Q: What does spin-polarized r²SCAN+rVV10 on geometries relaxed without spin give for a short-circuited Ru(0001)/Hf0.5Zr0.5O2(111)/Ru(0001) capacitor with a polar Pca2_1 film (6 cation planes thick, ordered alloy, hcp Ru strained to fit the film, abrupt single-domain model, polarization counted from cubic fluorite, with Mo in place of all the outermost cations and 1 O added for each outermost cation at its top interface, polarized toward the top interface) (remark: the same calculation in HSE06 missed its lab check; rough, as the potential in the film isn't linear; the film became distorted at an interface)?
A: The electron injection barrier at the electrode from which the polarization points away is 2.00 eV, the electron barrier height for polarization directed toward the interface is 2.39 eV, the Schottky barrier for holes Φ_Bp (P away from the contact) is 2.68 eV and the hole barrier Φ_h at the interface with positive bound polarization charge is 2.29 eV.

Q: What does HSE06 band edges on the r²SCAN+rVV10 line-up give for a shorted capacitor of polar (Pca21) Hf0.5Zr0.5O2 (001) between O-ended IrO2(100) electrodes (8 cation planes thick, ordered alloy, rutile IrO2 strained to fit the film, abrupt single-domain model, polarization counted from cubic fluorite, with 1/2 N added for each outermost cation at its top interface, polarized away from the top interface) (remark: this method missed its lab check; an electrode reconstructed)?
A: The electron injection barrier at the electrode from which the polarization points away is 3.39 eV, the electron barrier height for polarization directed toward the interface is 2.03 eV, the Schottky barrier for holes Φ_Bp (P away from the contact) is 2.33 eV and the hole barrier Φ_h at the interface with positive bound polarization charge is 3.70 eV.